Simulation summary

tetragonal HgPbSe2 (space group P4/mmm)
functional: DFT-r2SCAN
density of electronic states g(E) within roughly 0.2 eV on either side of the Fermi level: 0.251 states/eV per atom
mean Fermi velocity ⟨v_F⟩: 6.432 10⁵ m/s

hexagonal AsHfPd (space group P-62m)
functional: DFT-r2SCAN
density of electronic states g(E) within roughly 0.2 eV on either side of the Fermi level: 0.577 states/eV per atom

Hf3IrPdIn3 (space group P-6)
functional: SevenNet-l3i5 (machine-learned potential)
formation energy from the elements: -0.55 eV atom⁻¹

orthorhombic S4Sc5Se (space group Immm)
functional: HSEsol
computed band gap: 0.00 eV